Simulation summary

| compound | symmetry | system | functional | result |
|---|---|---|---|---|
| Al$_{2}$NP | R3m | -2.25% uniaxial strain along [0001], other dimensions held | DFT-PBE | nearest-neighbor distance averaged over all atoms 2.023 Å; d$_{min}$(Al–first shell) 1.889 Å; d$_{max}$ from Al to its first coordination shell 2.068 Å |
| NbSbBr | P3m1 | +1% biaxial strain in the (0001) plane, other dimensions held | PBE+D3(BJ) | nearest-neighbor distance averaged over all atoms 2.745 Å; d$_{min}$(Sb–first shell) 2.966 Å; d$_{max}$ from Sb to its first coordination shell 3.276 Å |
| HfZrO$_{4}$ | I$\bar{4}$m2 | on the lattice of ZrTiO4 | DFT-PBEsol | nearest-neighbor distance averaged over all atoms 1.996 Å; ⟨d⟩ from the Hf site to its 6 NNs 2.016 Å |
| Mo3WSi8 | Immm | +1.5% biaxial strain in the (010) plane, other dimensions held | DFT-r2SCAN | nearest-neighbor distance averaged over all atoms 2.587 Å; d$_{min}$(Si–first shell) 2.567 Å; d$_{max}$ from Si to its first coordination shell 2.665 Å |